At the r2SCAN+rVV10 level, Ge3S5Te (P31m) shows a mass density of 4.345 g/cm3, an average nearest-neighbor distance of 2.419 angstrom, a lattice constant a of 6.056 angstrom, a c-axis length of 6.086 angstrom and an average distance from the Ge site to its 6 nearest neighbors of 2.475 angstrom.

According to GGA-PBEsol, Ti7MnGe4 (C2/m) has a mass density of 6.231 g/cm3, an average nearest-neighbor distance of 2.552 angstrom, a lattice constant a of 5.081 angstrom, a cell length b of 14.09 angstrom, a c-axis length of 5.087 angstrom and a lattice angle β of the conventional cell of 95.16 deg.

At the r²SCAN level, MnIrCo4 (F-43m) shows a mass density of 11.11 g/cm3, an average nearest-neighbor distance of 2.454 angstrom, a lattice constant a of 6.609 angstrom and an average distance from the Mn site to its 16 nearest neighbors of 2.768 angstrom.

According to r²SCAN, Nb2CrCu (Fm-3m) has a mass density of 8.394 g/cm3, an average nearest-neighbor distance of 2.685 angstrom, a lattice constant a of 6.201 angstrom and an average distance from the Cu site to its 8 nearest neighbors of 2.685 angstrom.

According to r²SCAN, NaGeAs (P63mc) has a mass density of 4.046 g/cm3, an average nearest-neighbor distance of 2.696 angstrom, a lattice constant a of 3.781 angstrom, a c-axis length of 11.31 angstrom and an average distance from the As site to its 3 nearest neighbors of 2.508 angstrom.

At the r²SCAN level, VMo3 (Fm-3m) shows a mass density of 9.383 g/cm3, an average nearest-neighbor distance of 2.690 angstrom, a lattice constant a of 6.213 angstrom and an average distance from the V site to its 8 nearest neighbors of 2.690 angstrom.

Experiment gives Ti2O (hexagonal, P-3m1) a density of 5 g/cm³ (X-ray density). At the r²SCAN level, Ti2O (P42/mnm) shows a mass density of 5.059 g/cm3, an average nearest-neighbor distance of 2.025 angstrom, a lattice constant a of 4.955 angstrom, a c-axis length of 2.988 angstrom and an average distance from the Ti site to its 3 nearest neighbors of 2.076 angstrom.

At the HSE06 level, YAgOS (R-3m) shows a mass density of 5.849 g/cm3, an average nearest-neighbor distance of 2.388 angstrom, a lattice constant a of 3.912 angstrom, a c-axis length of 31.46 angstrom and an average distance from the S site to its 10 nearest neighbors of 2.904 angstrom.

According to r²SCAN, Mn2ReFeB4 (Pm) has a mass density of 9.221 g/cm3, an average nearest-neighbor distance of 2.004 angstrom, a lattice constant a of 4.210 angstrom, a cell length b of 2.973 angstrom, a c-axis length of 5.686 angstrom and a lattice angle β of the conventional cell of 90.40 deg.

According to r²SCAN, FrCsAgInCl6 (F-43m) has a mass density of 4.476 g/cm3, an average nearest-neighbor distance of 2.799 angstrom, a lattice constant a of 10.55 angstrom, a mean bond length at the Fr site for 12-fold coordination of 3.731 angstrom and a mean bond length at the Cs site for 12-fold coordination of 3.731 angstrom.

According to r²SCAN, LiCa2AsO (P4/mmm) has a mass density of 3.299 g/cm3, an average nearest-neighbor distance of 2.375 angstrom, a lattice constant a of 4.683 angstrom, a c-axis length of 4.085 angstrom and an average distance from the As site to its 12 nearest neighbors of 3.175 angstrom.

According to r²SCAN, NaTaO2 (P63/mmc) has a mass density of 9.048 g/cm3, an average nearest-neighbor distance of 2.189 angstrom, a lattice constant a of 2.941 angstrom, a c-axis length of 11.56 angstrom and an average distance from the Na site to its 6 nearest neighbors of 2.317 angstrom.

At the r²SCAN level, Nb4Pt (C2/m) shows a mass density of 10.92 g/cm3, an average nearest-neighbor distance of 2.748 angstrom, a lattice constant a of 13.41 angstrom, a cell length b of 4.656 angstrom, a c-axis length of 2.780 angstrom and a lattice angle β of the conventional cell of 96.83 deg.

At the GGA-PBEsol level, Na2HgSnSSe3 (Cm) shows a mass density of 4.485 g/cm3, an average nearest-neighbor distance of 2.558 angstrom, a lattice constant a of 8.252 angstrom, a cell length b of 8.392 angstrom, a c-axis length of 7.844 angstrom and a lattice angle β of the conventional cell of 120.2 deg.

At the r²SCAN level, Mg2ScIn (P4/mmm) shows a mass density of 3.937 g/cm3, an average nearest-neighbor distance of 3.086 angstrom, a lattice constant a of 4.365 angstrom, a c-axis length of 4.613 angstrom and an average distance from the In site to its 12 nearest neighbors of 3.146 angstrom.

According to r²SCAN, LiTiRhGe (F-43m) has a mass density of 7.019 g/cm3, an average nearest-neighbor distance of 2.606 angstrom, a lattice constant a of 6.018 angstrom and an average distance from the Ti site to its 8 nearest neighbors of 2.606 angstrom.

At the r²SCAN level, GaAl2AsBi2 (P3m1) shows a mass density of 5.897 g/cm3, an average nearest-neighbor distance of 2.615 angstrom, a lattice constant a of 4.325 angstrom, a c-axis length of 21.44 angstrom and an average distance from the Bi site to its 4 nearest neighbors of 2.709 angstrom.

According to r²SCAN, GaB4AsP3Sb (P1) has a mass density of 4.544 g/cm3, an average nearest-neighbor distance of 2.056 angstrom, a lattice constant a of 4.926 angstrom, a cell length b of 5.981 angstrom, a c-axis length of 5.991 angstrom and a mean bond length at the P site for 3-fold coordination of 1.991 angstrom.

At the r²SCAN level, Ca3SSe2 (Immm) shows a mass density of 3.404 g/cm3, an average nearest-neighbor distance of 2.907 angstrom, a lattice constant a of 4.143 angstrom, a cell length b of 5.871 angstrom, a c-axis length of 12.44 angstrom and an average distance from the Ca site to its 6 nearest neighbors of 2.933 angstrom.

At the HSE06 level, ScGaBi2S6 (Pm) shows a mass density of 4.776 g/cm3, an average nearest-neighbor distance of 2.534 angstrom, a lattice constant a of 6.247 angstrom, a cell length b of 3.785 angstrom, a c-axis length of 11.02 angstrom and a lattice angle β of the conventional cell of 104.7 deg.

According to GGA-PBEsol, KNa2Sb (Fm-3m) (-0.8% biaxial strain in the (001) plane) has a mass density of 3.053 g/cm3, an average nearest-neighbor distance of 3.319 angstrom, a minimum first-shell coordination distance d_min of Na of 3.319 angstrom, a d_max from Na to its first coordination shell of 3.319 angstrom and a strain perpendicular to the (001) plane of 0.709 %.

At the r²SCAN level, IrRh7 (Fm-3m) shows a mass density of 13.75 g/cm3, an average nearest-neighbor distance of 2.691 angstrom, a lattice constant a of 7.610 angstrom and an average distance from the Rh site to its 12 nearest neighbors of 2.691 angstrom.

At the r²SCAN level, Cd3HgTe4 (P3m1) shows a mass density of 6.155 g/cm3, an average nearest-neighbor distance of 2.840 angstrom, a lattice constant a of 4.635 angstrom, a c-axis length of 15.20 angstrom and an average distance from the Te site to its 4 nearest neighbors of 2.842 angstrom.

According to r²SCAN, Nb3TaMo4 (P4/mmm) has a mass density of 10.51 g/cm3, an average nearest-neighbor distance of 2.786 angstrom, a lattice constant a of 3.218 angstrom, a c-axis length of 12.87 angstrom and an average distance from the Ta site to its 8 nearest neighbors of 2.788 angstrom.